With GGA-PBEsol, we obtain for monoclinic indium digermanate (-1.5% uniaxial strain along [001], other dimensions held) a strain energy per atom of 2.188 meV/atom and a tension-positive uniaxial stress of -3.152 GPa. Calculations on the copper indium aluminum oxide Cu2InAlO4 (C2/m, No. 12) (-1% uniaxial strain along [100]) with GGA-PBEsol yield a strain energy per atom of 1.243 meV/atom. Calculations on CuLaSTe (P2_1/c, No. 14) (+1.5% biaxial strain in the (010) plane) with CHGNet 0.3.0 (machine-learned potential) yield a strain energy per atom of 1.758 meV/atom and a mean in-plane stress (negative in compression) of 0.775 GPa. Calculations on enargite Cu3AsS4 (+1.5% biaxial strain in the (001) plane, other dimensions held) with vdW-DF2 yield a strain energy per atom of 4.035 meV/atom and a mean in-plane stress (negative in compression) of 1.995 GPa. Calculations on Sc3InN4 (Pm-3m) (-2.4% biaxial strain in the (001) plane, other dimensions held) with WC yield a strain energy per atom of 21.91 meV/atom and a mean in-plane stress (negative in compression) of -13.39 GPa. With Vashishta (force field), we obtain for orthorhombic tridymite (SiO2) (C2221) (+2% biaxial strain in the (001) plane, other dimensions held) a strain energy per atom of 2.320 meV/atom and a mean in-plane stress (negative in compression) of 1.224 GPa. With vdW-DF-cx, we obtain for the Mn-W-Co-Ni compound MnWCoNi (Fmmm, No. 69) (+1.5% biaxial strain in the (001) plane) (remark: doubtful: it includes the strain energy of another functional's geometry) a strain energy per atom of -6.460 meV/atom. Calculations on the cobalt nickel silicide Co3NiSi8 (Cmmm, No. 65) (+4.5% uniaxial strain along [100]) with GFN1-xTB (tight binding) yield a strain energy per atom of 10.36 meV/atom and a tension-positive uniaxial stress of 5.408 GPa. Calculations on Bi2Sb2S3Te3 (Cm, No. 8) (-1% biaxial strain in the (010) plane) with MACE-MPA-0+D3(BJ) (machine-learned potential) yield a strain energy per atom of 1.058 meV/atom and a mean in-plane stress (negative in compression) of -0.606 GPa. Calculations on thortveitite-type magnesium diarsenate (C2/m, No. 12) (+2% biaxial strain in the (001) plane) with GGA-PBEsol yield a strain energy per atom of 3.864 meV/atom and a mean in-plane stress (negative in compression) of 2.489 GPa. Calculations on the hafnium zirconium selenide HfZrSe4 (P-3m1, No. 164) (+2.25% biaxial strain in the (0001) plane, other dimensions held) with PBE+D3(BJ) yield a strain energy per atom of 10.18 meV/atom and a mean in-plane stress (negative in compression) of 2.899 GPa. Calculations on AlGa2P2As (P3m1, No. 156) (-2% uniaxial strain along [1-100]) with GFN1-xTB (tight binding) yield a strain energy per atom of 2.480 meV/atom and a tension-positive uniaxial stress of -1.841 GPa. Calculations on ditantalum pentoxide (Ta2O5) (Cmmm, No. 65) (+0.8% biaxial strain in the (001) plane) with PET-OMAD-S (machine-learned potential) yield a strain energy per atom of 3.033 meV/atom and a mean in-plane stress (negative in compression) of 4.330 GPa. With GGA-PBE, we obtain for the indium gallium phosphide InGa5P6 (Cm, No. 8) (+1.2% shear strain between [100] and [001]) a strain energy per atom of 0.371 meV/atom and a shear stress of 0.457 GPa. Calculations on Ge4SSe3 (Pm, No. 6) (+0.5% uniaxial strain along [010]) with rev-vdW-DF2 yield a strain energy per atom of 0.080 meV/atom and a tension-positive uniaxial stress of 0.270 GPa. With MACE-MPA-0 (machine-learned potential), we obtain for Pb2SSe (R-3m) (+3% uniaxial strain along [0001]) a strain energy per atom of 3.269 meV/atom and a tension-positive uniaxial stress of 1.258 GPa. With GGA-PBEsol, we obtain for Ge2Si3C3Sn2 (R3m) (+2% biaxial strain in the (0001) plane) a strain energy per atom of 9.490 meV/atom and a mean in-plane stress (negative in compression) of 4.449 GPa. Calculations on the indium gallium aluminum arsenide InGaAlAs3 (P3m1, No. 156) (+3.6% shear strain between [0001] and [11-20]) with GFN1-xTB (tight binding) yield a strain energy per atom of 1.225 meV/atom and a shear stress of 0.463 GPa. With GGA-PBEsol, we obtain for Li2PdO2 (Immm) (-1.5% uniaxial strain along [010]) a strain energy per atom of 1.140 meV/atom and a tension-positive uniaxial stress of -2.009 GPa. Calculations on MgGeN2 (P3m1) (-0.75% biaxial strain in the (0001) plane) with MACE-MPA-0+D3(BJ) (machine-learned potential) yield a strain energy per atom of 1.228 meV/atom and a mean in-plane stress (negative in compression) of -2.168 GPa. Calculations on Ga5As4Sb (R3m, No. 160) (+2.4% uniaxial strain along [0001]) with PET-OMat-S (machine-learned potential) yield a strain energy per atom of 4.555 meV/atom and a tension-positive uniaxial stress of 2.430 GPa. With RPBE, we obtain for yttrium orthoniobate (YNbO4) (P2/c, No. 13) (+2% biaxial strain in the (010) plane) a strain energy per atom of 8.275 meV/atom and a mean in-plane stress (negative in compression) of 4.914 GPa. Calculations on B1 lithium chloride (+2% biaxial strain in the (001) plane, other dimensions held) with GGA-PBEsol yield a strain energy per atom of 3.163 meV/atom and a mean in-plane stress (negative in compression) of 1.472 GPa. With rigid-ion Morse (force field), we obtain for the barium titanium tin oxide Ba2TiSnO6 (P4/mmm, No. 123) (-2.4% biaxial strain in the (100) plane, other dimensions held) a strain energy per atom of 19.14 meV/atom and a mean in-plane stress (negative in compression) of -10.17 GPa.